First-principles data

Within HSE06, a (10-11) slab of Co5Te6 in R-3 (thickness t = 5.4 Å) is found to have a density of states within about 0.2 eV of the Fermi level of 0.419 states/eV per atom. NiCoAs in Pnma was studied in MACE-MPA-0 (machine-learned potential) (remark: without LO-TO splitting), where its highest zone-center phonon equals 300 cm⁻¹.